First-principles data

PW91 run on Mg2Zn2S3Se in Amm2 finished: hole mass (harmonic mean over directions) = 0.505 m_e
PBE run on zinc tin trioxide in R32, -1.2% (0001) biaxial strain finished: hole mass (harmonic mean over directions) = 1.627 m_e, energy relative to the unstrained cell = 3.527 meV/atom, mean in-plane stress, positive in tension = -3.768 GPa
PBE run on GeSiO4 in P21, -3.6% biaxial strain in the (100) plane, other dimensions held (remark: doubtful) finished: hole mass (harmonic mean over directions) = 2.689 m_e
PBEsol run on pyrochlore Y2Mn2O7 finished: hole mass (harmonic mean over directions) = 1.991 m_e, shear modulus (Hill average) = 114.5 GPa, Young's modulus (Hill average) = 290.8 GPa, elastic constant C11 = 355.9 GPa, elastic constant C12 = 137.5 GPa, elastic constant C44 = 118.2 GPa
RPBE run on Si2As3PO14 in P1, +2% biaxial strain in the (001) plane, other dimensions held finished: hole mass (harmonic mean over directions) = 2.557 m_e
r2SCAN run on Sr2MgGe2O7 melilite, ε_[001] = +1%, uniaxial (remark: doubtful) finished: hole mass (harmonic mean over directions) = 6.197 m_e
PBE run on InGaAlAs3 in Imm2 (remark: doubtful: the gap is so narrow that the bands may be inverted) finished: hole mass (harmonic mean over directions) = 0.060 m_e
LDA run on greenockite (cadmium monosulfide), (11-20) in-plane biaxial strain of +2.4%, no out-of-plane cell relaxation finished: hole mass (harmonic mean over directions) = 0.292 m_e, energy relative to the unstrained cell = 11.51 meV/atom, mean in-plane stress, positive in tension = 3.305 GPa [experiment: unstrained CdS (P63mc): hole mass 0.8 m_e (300 K)]
GLLB-SC run on WSeTe, 2D slab, uniaxially strained in-plane by -1%, normal to a shortest lattice vector finished: hole mass (harmonic mean over directions) = 0.449 m_e
PBE run on corundum-type diindium trioxide (remark: doubtful) finished: hole mass (harmonic mean over directions) = 1.666 m_e
PBE run on HfZrSi2O8 in I-4m2, -3% biaxial strain in the (110) plane finished: hole mass (harmonic mean over directions) = 2.248 m_e
WC run on cubic hafnium(IV) oxide finished: hole mass (harmonic mean over directions) = 0.720 m_e
PBE run on BiSbSeTe2, sheet, +2% biaxial strain in its plane finished: hole mass (harmonic mean over directions) = 0.599 m_e, energy relative to the unstrained cell = 5.470 meV/atom, mean in-plane stress, positive in tension = 1.427 N/m
rSCAN run on Sc2MgHfO6 in R-3, P = 3 GPa (remark: doubtful) finished: hole mass (harmonic mean over directions) = 2.843 m_e
SCAN run on ordered AlAs0.5Sb0.5 in P3m1 finished: hole mass (harmonic mean over directions) = 0.248 m_e
PBE run on rutile titanium(IV) oxide in P42/mnm, P = 6 GPa finished: hole mass (harmonic mean over directions) = 2.709 m_e [experiment: TiO2 (anatase, I41/amd) at ambient pressure: hole mass 0.8 m_e]
PBEsol run on MgCd3S2Se2 in Amm2, (010) in-plane biaxial strain of +2.4%, no out-of-plane cell relaxation finished: hole mass (harmonic mean over directions) = 0.278 m_e, energy relative to the unstrained cell = 10.36 meV/atom, mean in-plane stress, positive in tension = 2.738 GPa
r2SCAN run on ordered Ge0.75Si0.25O2 in C2/m, ε_[001] = -2.4%, uniaxial finished: hole mass (harmonic mean over directions) = 1.345 m_e, energy relative to the unstrained cell = 4.039 meV/atom, uniaxial stress, positive in tension = -5.835 GPa
PBEsol run on rubidium nickel trifluoride in Pm-3m (remark: doubtful) finished: hole mass (harmonic mean over directions) = 8.561 m_e
rSCAN run on NaAgCl2 in P3m1 finished: hole mass (harmonic mean over directions) = 1.544 m_e
TPSS run on HfP2S6 in Fdd2, +1% (001) biaxial strain finished: hole mass (harmonic mean over directions) = 1.685 m_e
PBE run on Cd2PbSSe2 in I-4m2 (remark: doubtful) finished: hole mass (harmonic mean over directions) = 1.105 m_e
PBEsol run on PbSnO3 in P4mm (remark: doubtful) finished: hole mass (harmonic mean over directions) = 1.718 m_e
revPBE+D3(BJ) run on ZnSnO2 in P4mm finished: hole mass (harmonic mean over directions) = 1.049 m_e
PBEsol run on orthorhombic tridymite (silicon(IV) oxide) in C2221, (001) in-plane biaxial strain of +2%, no out-of-plane cell relaxation (remark: doubtful) finished: hole mass (harmonic mean over directions) = 2.696 m_e
LDA run on bismuth(III) bromide in P6322, -4.5% (0001) biaxial strain finished: hole mass (harmonic mean over directions) = 3.034 m_e, energy relative to the unstrained cell = 18.24 meV/atom, mean in-plane stress, positive in tension = -2.147 GPa
LDA run on InGe2SbSe5 in P3m1 finished: hole mass (harmonic mean over directions) = 0.357 m_e
PBEsol run on W3MoS4Se4 in P3m1, -2% (0001) biaxial strain finished: hole mass (harmonic mean over directions) = 0.899 m_e
PBE+D3(BJ) run on ordered GaTe0.25Se0.75 in P3m1, ε_[11-20] = -1.2%, uniaxial (remark: doubtful) finished: hole mass (harmonic mean over directions) = 0.213 m_e
PBEsol run on ordered Hf0.5Ti0.5O2 in I41md, +1.5% (001) biaxial strain finished: hole mass (harmonic mean over directions) = 2.829 m_e, energy relative to the unstrained cell = 5.491 meV/atom, mean in-plane stress, positive in tension = 5.308 GPa
PBEsol run on Cr3FeO6 in R3 (remark: doubtful) finished: hole mass (harmonic mean over directions) = 2.930 m_e
PBE run on ordered Ga0.25Al0.75N in P-43m (remark: doubtful) finished: hole mass (harmonic mean over directions) = 0.620 m_e